Simulation summary

When the indium vanadium molybdenum oxide InVMoO7 [R3] is calculated with r²SCAN, the theoretical density is 3.27 g/cm^3, the energy relative to competing phases is 14 meV/atom and the E_coh per atom is 5.44 eV/atom. When Ga2ZnGeN4 [I-4] is calculated with r2SCAN+rVV10, the theoretical density is 6.15 g/cm^3, the energy relative to competing phases is 18 meV/atom and the E_coh per atom is 4.41 eV/atom. When Cr3Si11O16Se9 [R-3m] is calculated with r2SCAN+rVV10, the theoretical density is 3.46 g/cm^3, the energy relative to competing phases is 35 meV/atom and the E_coh per atom is 5.54 eV/atom. We ran r²SCAN on Ti3CoB2 [Amm2] and found that its theoretical density is 5.38 g/cm^3, its energy relative to competing phases is 60 meV/atom, its E_coh per atom is 5.87 eV/atom and its Fermi-level density of states is 0.51 per eV per atom. We ran r2SCAN+rVV10 on GaLiP2S6 [P312] and found that its theoretical density is 2.77 g/cm^3, its energy relative to competing phases is 34 meV/atom and its E_coh per atom is 3.63 eV/atom. We ran PBE+U on VO [Fm-3m] and found that its theoretical density is 5.33 g/cm^3. Experiment gives VO (rock-salt, Fm-3m) a density of 5.758 g/cm³ (287 K). When intermetallic GdPdHg [P-62m] is calculated with r²SCAN, the theoretical density is 11.77 g/cm^3, the energy relative to competing phases is -35 meV/atom, the E_coh per atom is 3.59 eV/atom and the Fermi-level density of states is 0.63 per eV per atom. When the ruthenium rhenium chloride RuReCl6 [Pnnm] is calculated with r2SCAN+rVV10, the theoretical density is 4.47 g/cm^3, the energy relative to competing phases is 52 meV/atom and the E_coh per atom is 3.64 eV/atom. When Ta3NbNi2 [F222] is calculated with r²SCAN, the theoretical density is 13.46 g/cm^3, the energy relative to competing phases is 21 meV/atom, the E_coh per atom is 6.81 eV/atom and the Fermi-level density of states is 1.14 per eV per atom. We ran r²SCAN on BaO2 [P63/mmc] and found that its theoretical density is 4.75 g/cm^3, its energy relative to competing phases is 65 meV/atom and its E_coh per atom is 4.59 eV/atom. Measurements on BaO2 (tetragonal, I4/mmm) find a density of 5.43 g/cm³. We ran r2SCAN+U on CoFeVO5 [C2/m] and found that its theoretical density is 3.94 g/cm^3 and its energy relative to competing phases is 38 meV/atom. We ran r2SCAN+U on the manganese tin oxide MnSnO4 [I4_1md] and found that its theoretical density is 6.15 g/cm^3 and its energy relative to competing phases is 59 meV/atom. We ran GGA-PBE on Cs3Bi (cesium bismuthide) [Cmcm] and found that its theoretical density is 3.89 g/cm^3, its energy relative to competing phases is 137 meV/atom, its E_coh per atom is 1.39 eV/atom and its Fermi-level density of states is 0.33 per eV per atom. When Cs3Bi (phase not stated) is measured, the density is 5 g/cm³ (X-ray density). When Mn2Co6C [Pm-3m] is calculated with r²SCAN, the theoretical density is 8.00 g/cm^3, the E_coh per atom is 4.64 eV/atom and the Fermi-level density of states is 0.88 per eV per atom. We ran r2SCAN+D4 on AgI (silver iodide) [P6_3/mmc] and found that its theoretical density is 6.76 g/cm^3 and its energy relative to competing phases is 126 meV/atom. Measurements on AgI (β, wurtzite, P63mc) find a density of 5.67 g/cm³. When intermetallic LaZr2Zn6 [P6/mmm] is calculated with r²SCAN, the theoretical density is 6.91 g/cm^3, the energy relative to competing phases is 10 meV/atom, the E_coh per atom is 3.05 eV/atom and the Fermi-level density of states is 0.50 per eV per atom. We ran GGA-PBE on intermetallic LiScPtSn [F-43m] and found that its theoretical density is 8.75 g/cm^3, its energy relative to competing phases is -85 meV/atom and its E_coh per atom is 4.53 eV/atom. When Rb3BP2 [C2/c] is calculated with r2SCAN+rVV10, the theoretical density is 2.87 g/cm^3, the energy relative to competing phases is -120 meV/atom and the E_coh per atom is 3.19 eV/atom. We ran r²SCAN on Sr2FeNbO6 (strontium iron niobate) [C2/m] and found that its theoretical density is 5.57 g/cm^3, its energy relative to competing phases is -28 meV/atom and its E_coh per atom is 6.04 eV/atom. When Sc2CeSi2H [I4/mmm] is calculated with r²SCAN, the theoretical density is 4.37 g/cm^3, the energy relative to competing phases is 70 meV/atom, the E_coh per atom is 4.69 eV/atom and the Fermi-level density of states is 1.01 per eV per atom. When InKOF2 [P4/mmm] is calculated with r²SCAN, the theoretical density is 4.53 g/cm^3 and the E_coh per atom is 4.05 eV/atom. When K4P2O7 (potassium pyrophosphate) [P6_3/mmc] is calculated with r²SCAN, the theoretical density is 2.43 g/cm^3, the energy relative to competing phases is 23 meV/atom and the E_coh per atom is 4.74 eV/atom. In experiments on K4P2O7 (phase not stated), the density is 2.33 g/cm³. We ran r²SCAN on the potassium silver arsenide K2AgAs [Cmcm] and found that its theoretical density is 3.65 g/cm^3, its energy relative to competing phases is -38 meV/atom and its E_coh per atom is 2.36 eV/atom. When Cu3TiO4 [P-1] is calculated with r²SCAN, the theoretical density is 5.31 g/cm^3 and the E_coh per atom is 5.05 eV/atom. We ran GGA-PBE on the calcium palladium telluride CaPdTe [P6_3mc] and found that its theoretical density is 6.22 g/cm^3, its E_coh per atom is 3.76 eV/atom and its Fermi-level density of states is 0.01 per eV per atom. We ran r2SCAN+rVV10 on CsBe2H3Cl2 [P321] and found that its theoretical density is 2.38 g/cm^3 and its E_coh per atom is 3.19 eV/atom. When intermetallic Nb6OsPt [Pm-3] is calculated with r²SCAN, the theoretical density is 11.39 g/cm^3, the energy relative to competing phases is -17 meV/atom, the E_coh per atom is 6.95 eV/atom and the Fermi-level density of states is 0.57 per eV per atom. When intermetallic Rh4BeZnAl2 [I4/mmm] is calculated with r²SCAN, the theoretical density is 8.88 g/cm^3, the E_coh per atom is 5.14 eV/atom and the Fermi-level density of states is 0.246 per eV per atom. We ran r²SCAN on the tantalum tungsten molybdenum phosphide TaW2Mo3P2 [C2] (without spin polarization) and found that its theoretical density is 12.65 g/cm^3, its E_coh per atom is 6.32 eV/atom and its Fermi-level density of states is 0.575 per eV per atom. When KNH2 (potassium amide) [P2_1/m] is calculated with r²SCAN, the theoretical density is 1.75 g/cm^3, the energy relative to competing phases is -102 meV/atom and the E_coh per atom is 3.00 eV/atom. Experimentally, KNH2 (P21/m) has a density of 1.64 g/cm³ (298 K). We ran r²SCAN on the iron nickel arsenide Fe5NiAs6 [C2/m] and found that its theoretical density is 7.53 g/cm^3, its E_coh per atom is 3.87 eV/atom and its Fermi-level density of states is 0.296 per eV per atom. We ran r²SCAN on HeAl2F6 [Fd-3m] and found that its theoretical density is 2.55 g/cm^3, its energy relative to competing phases is 16 meV/atom and its E_coh per atom is 4.81 eV/atom.